| Formula | Symmetry | Functional | V/N [A^3/atom] |
|---|---|---|---|
| PdAuAgIn | #131 | OFR2 | 17 |
| Sc2As | #189 | HSE06 | 20 |